First-principles data

RPBE ΔSCF on r2SCAN+rVV10 geometries gives a surface Mo atom (bonded to 10 Mo, and to Ga of the adsorbate; 0.1 Å above the adsorbate-free surface's top heavy atom; one of 3 alike) beside reacted GaCl3 (split into Ga (on Mo) and 3 × Cl (on Mo)) on bare Mo(110) (coverage 0.89 per nm²) (remark: its lab check passed, but had no case like this; other products may be lower) a core-level Mo 3d5/2 binding energy (from the Fermi level, calibrated to one measured line) of 227.69 eV and a core-level Mo 3d5/2 binding-energy shift (relative to the substrate's own line) of -0.21 eV.